DFT results

Mn₃Co₄Pt (space group #115), +4.5% shear, axes [100] and [001] / MN15-L (remark: doubtful) / electronic density of states near the Fermi level (within about 0.2 eV) 0.685 states/eV per atom / DOS spin polarization near EF -48.40 % / maximum site-projected spin moment 4.074 μ_B
Ag4Pb (space group R-3m) / GGA-PBEsol / electronic density of states near the Fermi level (within about 0.2 eV) 0.281 states/eV per atom